Calculated properties

1. the gas-phase reaction Hf(CH3O)3Cp + cyclo[CH2SiH2CH2SiH2] → Hf(CH2SiH2CH2SiH2(cyclo[CHCHCHCHCH]))(CH3O)3, second reactant: a molecular model of a carbosilane ring of two Si; surface modeled: a low-k organosilicate: ωB97M-V//ωB97X-D3(BJ) (remark: another of the model's groups binds in the highest saddle, which may lie too low) quantum tunnelling correction factor at 100 °C from the Eckart model for the highest transition state 1, quantum tunnelling correction factor at 200 °C from the Eckart model for the highest transition state 1, quantum tunnelling correction factor at 300 °C from the Eckart model for the highest transition state 1, quantum tunnelling correction factor at 400 °C from the Eckart model for the highest transition state 1